Calculated properties

- AlN(0001), with NH2 on three in four of the top Al atoms and NH3 on the rest, reaction N-H* + Ru(PhEt)(Et-chd) → N-Ru(PhEt)(Et-chd·H)* (Ru(PhEt)(Et-chd) = (1-ethyl-1,4-cyclohexadiene)(ethylbenzene)ruthenium), 1.00 nm² cell, gas at 10 Pa: transition-state theory on HSE06-D3(BJ)//r2SCAN+rVV10 (remark: r2SCAN+rVV10 missed its lab check on sticking probabilities; a lower path may exist; crowded by its periodic images; includes a surface proton's move; the polar slab has an unscreened field; the product can fall back, so it assumes a further step that takes 1 s; with estimated vibrations) log10(r_net / s⁻¹) per site at 150 °C, competing reactions neglected -37.3, log10(r_net / s⁻¹) per site at 250 °C, competing reactions neglected -33.5, log10(r_net / s⁻¹) per site at 350 °C, competing reactions neglected -30.8, log10(r_net / s⁻¹) per site at 450 °C, competing reactions neglected -28.8
- gaseous GaCl(PH3), name: chloro(phosphine)gallium: ωB97M-V//ωB97X-D3(BJ) (remark: not checked against measurements) IE_v 9.15 eV, adiabatic ionisation energy 8.37 eV, vertical electron affinity 0.01 eV, EA_ad 0.16 eV, vertical photodetachment energy of the anion 0.30 eV
- W(CO)₆/α-Al₂O₃(0001) adsorption system, fluorinated surface with 15.3 bridging fluorine atoms/nm², molecular adsorption, coverage 0.73 nm⁻²: RPBE-D3//r2SCAN+rVV10 (remark: not checked against measurements) ΔE_ads (negative means binding) -0.39 eV
- reaction C2H2* → 2 CH* on Al-terminated θ-CuAl2(001): harmonic transition-state theory on rev-vdW-DF2 (remark: this method missed its lab check on barriers; the surface itself rearranges) log10(k1/s⁻¹), forward step, T = 200 °C 0.5, log10(k1/s⁻¹), forward step, T = 300 °C 2.6, log10(k1/s⁻¹), forward step, T = 400 °C 4.2, log10 of the reverse rate coefficient in s⁻¹ per surface site at 300 °C, for unit coverages of the reacting species -4.6, log₁₀ of the surface reaction probability per collision from the gas phase at 300 °C 0.0
- amorphous HfO₂/monolayer WS₂ stack, O atom (bonded to 3 Hf at 2.06 to 2.11 Å; 1.5 Å into the amorphous HfO2 from the interface) in a stack: PBEsol ΔSCF on HSE06+D3(BJ) geometries (remark: atoms' shifts narrowly missed their lab check; one small model of the interface) EB − ⟨EB⟩ for O 1s (average taken inside the amorphous HfO₂) -0.15 eV, O 1s BE shift due to initial-state effects, relative to the average BE inside the a-HfO₂ layer -0.06 eV, final-state part of the O 1s CLS (vs. a-HfO₂ interior mean) -0.09 eV
- BN (space group F-43m, no. 216), As substituting for B, BTE-RTA at 300 K, neutral defect density of 1e20 cm^-3: r2SCAN + T-matrix and Boltzmann transport (remark: this method missed its lab check) phonon frequency at 50% thermal conductivity accumulation 5.8 THz, Λph at 50% cumulative κph 110 nm
- amorphous Si2N2O with 1.7 NH2, 3.4 OH and 3.4 NH per nm², etch step (*NH)(*O)SiF2 + HF(g) + HF(g) → (*O)SiF3···*NH2 + HF(g) (HF adding across the Si-N back bond, with a second HF as the proton's relay; once the site has reacted with 1 HF), at the Si that starts bonded to F at 1.58, F at 1.60, O at 1.62 and N at 1.68 Å, 1.18 nm² cell: transition-state theory on r2SCAN+rVV10 (remark: this method missed its lab check on barriers; a higher saddle may lie on the way; its edge-sharing tetrahedra may be unusually reactive; one patch of a glass that a learned potential made; one site of one small amorphous model; the surface is metastable, as it has a lower form) base-10 logarithm of the first-order rate constant in s⁻¹ for reaction of the adsorbed reactant at 25 °C -4.6, base-10 logarithm of the first-order rate constant in s⁻¹ for reaction of the adsorbed reactant at 250 °C 2.3, base-10 logarithm of the first-order rate constant in s⁻¹ for reaction of the adsorbed reactant at 600 °C 5.9
- amorphous HfO₂ surface with an OH density of 6.7 nm⁻², tetrakis(ethylmethylamido)hafnium adsorbed on a full inhibitor layer of trimethoxy(propyl)silane (bound by Si(nPr)(OMe)3 + H* → SiC5H13O2* + CH4O; 2.5 per nm²), less one molecule per cell,, surface cell area 1.19 nm², p = 10 Pa: transition-state theory on ωB97M-V//r2SCAN+rVV10 (remark: not checked against measurements; crowded by its periodic images; one patch of a glass that a learned potential made; with estimated vibrations) log10(θ) at adsorption-desorption equilibrium for the intact molecule, 250 °C, reactions ignored -6.8
- one vanadium atom on an unsupported 1H-WS₂ monolayer with a pair of sulfur vacancies stacked directly above one another in the two faces, at the energy maximum along the penetration reaction coordinate: r2SCAN+rVV10 ΔE_def(sheet) 4.39 eV
- CoSi (space group P2₁3, no. 198), Ge substituting for Co: r²SCAN (remark: not checked against measurements; may not be converged with the cell's size) ΔEf relative to the most stable Ge site (Co-rich limit set by E_f = 0 for a native defect) 4.83 eV, ΔEf relative to the most stable Ge site (Si-rich limit set by E_f = 0 for a native defect) 1.47 eV, formation energy relative to the most stable Ge site, at the midpoint of the chemical potential range 3.15 eV
- titanium at the Σ5 (310)[001] symmetric tilt grain boundary in fcc copper, one Cu atom replaced by solute per 0.81 nm² of GB, 1.6 Å from the boundary plane: r²SCAN (remark: this method missed its lab check) E_seg vs. substitutional solute in bulk Cu (E_seg < 0: segregation favored) -0.23 eV
- HfSiO4 (space group I41/amd), vacancy of O next to a vacancy of O, charge -1, spin 1/2, about C1 symmetry: r2SCAN on HSE06 geometries (remark: this charge is never the stable one) sum of Hf atomic spin populations 0.53 electrons, sum of O atomic spin populations 0.27 electrons, sum of Si atomic spin populations 0.20 electrons
- a-InGaZnO₄ model prepared by cooling at 3 K/ps, O atom (bonded to 3 In and 1 Ga; 3.44 Å from the defect) at an O vacancy holding one H (charge -1; as H on metal; the missing O was bonded to 2 In and 1 Zn; nearest metals In at 1.8 Å, In at 1.8 Å, Zn at 2.0 Å, Ga at 3.0 Å and Ga at 3.4 Å): r²SCAN (remark: not checked against measurements; a learned potential made the glass; metals trap two of the electrons, and in HSE06 such forms are almost never as stable as charge +1; without the cell's charged background, about 0.2 eV higher per unit of positive charge; with the core hole its sign may differ) O 1s binding energy shift in the initial-state approximation, relative to the O mean in the pristine film -0.06 eV, initial-state oxygen 1s core-electron binding energy minus that of the same atom without the defect -0.19 eV
- RhSi (space group P2₁3, no. 198), antisite disorder, long-range order parameter S = 0.75, with 1 fully ordered and 0 fully disordered, static lattice, directionally averaged: PBEsol + Kubo-Greenwood (remark: not checked against measurements; the true value may be far higher, owing to localization; may be somewhat high, as the method gives the perfect crystal a resistivity too; the host has few or slow carriers, so it may be off severalfold; the lattice partly rebuilt itself on relaxing; not fully relaxed) ρ0 313 micro-ohm cm
- CFCCF + F⁻ channel of DEA to gaseous C₃F₃, parent molecule: trifluoropropargyl radical: r2SCAN-D4//ωB97X-D3(BJ) (remark: not checked against measurements; a ground state's spin is unsure) thermodynamic threshold energy at 0 K 1.79 eV
- the reaction cyclo[C(CH2CH3)(SiI3)CHCHCHCH]* → cyclo[C(CH2CH3)(SiI2)CHCHCHCH]* + I* on Ni-terminated δ-Ni2Si(100) (axes b < a < c): rev-vdW-DF2 (remark: this method missed its lab check) activation energy from the adsorbed reactant 0.31 eV, TS energy vs. gas-phase reactant -1.76 eV
- the reaction Ni(dmap)2(g) + 3 SiH2Cl2(g) → NiSi2(s) + CH3N(CH3)CH2C(CH3)O(g) + CH3NCH2(g) + SiCl2(g) + 3/2 C2H2(g) + 5/2 H2(g) + 4 HCl(g) + H2O(g), dmap: 1-dimethylamino-2-propoxide: ωB97M(2) with measured sublimation enthalpies and rev-vdW-DF2's formation energy of the solid (remark: the same calculation in ωB97M-V missed its lab check) ΔH_298K for the reaction 8.83 eV
- bare Mo(110) surface, reaction Et2S2 → C2H5S* + C2H5S* (Et2S2 = diethyl disulfide), cell footprint 1.12 nm²: optB88-vdW//r2SCAN+rVV10 (remark: not checked against measurements) final-state energy with products adsorbed, relative to reactants at infinite separation -5.19 eV
- the gas-phase dissociative ionization e⁻ + InMe(OEt) → In(OEt)⁺ + CH3 + 2 e⁻: B2GP-PLYP-D3(BJ)//ωB97X-D3(BJ) (remark: not checked against measurements) thermodynamic threshold energy at 0 K 8.82 eV
- the gas-phase dissociation CHFBr2⁻ (in loosely held pieces) → CHBr2⁻ + F: ωB97M-V//ωB97X-D3(BJ) (remark: not checked against measurements) 0 K dissociation energy 3.96 eV
- amorphous indium gallium zinc oxide with an atomic ratio of In:Ga:Zn = 1:1:2, O atom (neighbours In at 2.03 Å (which has 4 O), Zn at 2.13 Å (4 O), Zn at 2.13 Å (4 O), In at 2.44 Å (6 O); 2.6 Å from the defect) at an O vacancy holding one H (charge +1; as H on metal; the missing O was bonded to 3 In and 1 Zn; nearest metals Zn at 1.9 Å, In at 2.2 Å, In at 2.3 Å, In at 2.7 Å and Zn at 3.6 Å): LAK on r2SCAN geometries (remark: such values missed their lab check; a learned potential made the glass; includes a lasting rearrangement of the glass) NQCC C_Q for ¹⁷O -3.18 MHz, asymmetry ηQ of the quadrupole coupling tensor 0.31
- a regular Si-O bond near the interface of amorphous SiO2 on amorphous InGaZnO4 (model 2), 0.8 Å into the amorphous SiO2 from interface 2, total charge 0, reaction: Si-O + H2O → Si-OH + H-O: HSE (remark: one path at one site in one model; an end point may not be fully relaxed; the path dips below its end; not checked against measurements) final-state energy relative to the isolated neutral site and gas-phase H₂O 0.89 eV
- gaseous Ru(Me-amd)2(CO)2, name: dicarbonylbis(N,N'-dimethylacetamidinato)ruthenium: binary-encounter-Bethe (BEB) theory on Hartree-Fock orbitals with an ωB97M-V threshold (remark: not checked against measurements; Hartree-Fock's electronic state may differ from DFT's) ionization rate constant Kiz for Maxwellian electrons at Te = 2 eV 1.7e-15 m³/s, ionization rate constant Kiz for Maxwellian electrons at Te = 3 eV 9.7e-15 m³/s, ionization rate constant Kiz for Maxwellian electrons at Te = 5 eV 5.2e-14 m³/s, ionization rate constant Kiz for Maxwellian electrons at Te = 10 eV 2.6e-13 m³/s
- structural model 3 of the Si(001)/SiO₂ interface, Si dangling bond (backed by three Si, a centre of the Pb family) with added OH near the interface, located in Si, interface 1 at a distance of 0.9 Å: HSE (remark: one site in one model; the site was built around H, so may be tight; a lower structure may be missing; includes a wider rearrangement of the stack; not checked against measurements) passivation reaction energy (negative if exothermic) exchanging atoms with O2 molecules and H2 molecules (Fermi level at mid-gap of Si) -4.78 eV, energy of passivation by H₂O with elimination of 1/2 H₂ (EF midway between the Si VBM and CBM, negative if exothermic) -2.17 eV
- interstitially incorporated O₂ molecule in amorphous indium-gallium oxide (In:Ga molar ratio of 1:2), void-adjacent site, q = 0 geometry: triplet O₂, d(O–Ga) = 2.26 Å, no metal bond on the second O, EF = E_CBM, referenced to gas-phase O₂: HISS (remark: a learned potential made the glass; not checked against measurements, and a related check on crystals missed; without dispersion; one site in one model) formation energy in charge state 0 1.80 eV, formation energy in charge state -1 0.11 eV, formation energy in charge state -2 -0.72 eV
- the aqueous cleavage of the Si-N bond of Si(NHSiH3)(NH2)2-NHSiH3 (a cluster model of silicon nitride) by HF2⁻, 3 further explicit waters, etchant at 1 mol/L, associative path: PBE0-D3(BJ)/SMD//B3LYP-D4 (remark: this method missed its lab check; probably overstates the barrier, as another protonated group would leave first; ωB97M-V's Si-N barriers are far below those from measured etch rates) Gibbs free energy barrier at 25 °C (largest rise from the reactants or any preceding minimum) 57.1 kJ/mol, log10 of the Eyring rate constant per bond (s⁻¹) at 25 °C and 1 M etchant 2.8
- Al-substituted rutile TiO₂ with interstitial hydrogen (8-f.u. supercell, 1 Al_Ti, 1 H_i), lowest-energy site configuration examined, film of (001) orientation biaxially strained to -2%, P1 space group, axes as in ideal rutile with b ≥ a: r2SCAN+rVV10 (remark: not checked against measurements; undoped rutile TiO2 comes out much too soft; includes local shifts around the defects) mean polar off-centring of titanium along the a axis 0.029 Å, average Ti polar off-centering along b 0.008 Å, site-averaged Ti polar displacement δc 0.046 Å, ionic polarization P_ion (nominal charges) 8.9 μC/cm2
- gas-phase dissociative electron attachment e⁻ + Hf(MeCp)Me(OMe) → HfMe(OMe) + MeCp⁻: B2GP-PLYP-D3(BJ)//ωB97X-D3(BJ) (remark: not checked against measurements) thermodynamic threshold energy at 0 K 2.87 eV
- gaseous trifluoroacetic acid (CF3COOH), O atom (bonded to C), gas phase, single molecule: RPBE ΔSCF on r2SCAN+rVV10 geometries O 1s BE (vs. E_vac, one-point calibration to experiment) 539.28 eV, oxygen 1s core-electron binding energy shift (ΔCEBE) from O bonded to 2 H in gaseous H₂O -0.62 eV
- adsorbate-free β-Si₃N₄(0001), C atom (in C5H7O2; bonded to O and 2 C, and to N of the surface; one of 2 alike) of reacted acetylacetone (enol) (split into C5H7O2 (on N and Si) and H (on N)), coverage 0.67 × 10¹⁴ cm⁻²: PBEsol ΔSCF on r2SCAN+rVV10 geometries (remark: not checked against measurements; the surface is metastable, as it has a lower form; other products may be lower) C 1s core-level shift relative to C bonded to O and 2 C in gas-phase Hacac (heavy-atom neighbors at 1.25, 1.43 and 1.50 Å) 0.35 eV
- Si(OH)F-Si bond cleavage on model Si(100) (edge of a Si10 cage, H caps, etchant: F⁻, solvent: water), 3 added explicit waters, c(etchant) = 1 mol/L, along the associative path: PBE0-D3(BJ)/SMD//B3LYP-D4 (remark: this method missed its lab check; the change with temperature is unreliable) log10 of the Eyring rate constant per bond (s⁻¹) at 80 °C and 1 M etchant 6.8
- hydroxyl-covered monoclinic ZrO₂(-111) with a bridging OH density of 4.5 × 10¹⁴ cm⁻², surface Zr atom (bonded to 6 O, and to O of the adsorbate; 1.5 Å below the adsorbate-free surface's top heavy atom) beside the adsorbed product of the step (O)2Zr(C5H5)(NMe2)* + H2O → (O)2Zr(C5H5)(OH)* + HNMe2 (earlier: ZrCp(NMe2)3 binds at O-H and loses NMe2 as HNMe2, then the grafted group loses NMe2 as HNMe2 to another O-H), coverage 0.75 × 10¹⁴ cm⁻²: r2SCAN on r2SCAN+rVV10 geometries (remark: the product may have lower forms) ground-state Bader charge of Zr 2.67 e, QTAIM charge of Zr in the presence of the core hole, including the hole's charge 2.71 e